DFT results

1. LiLaPt2Al2 (space group P-3m1): DFT (PBEsol) DOS near E$_F$ (about ±0.2 eV) 0.631 states/eV per atom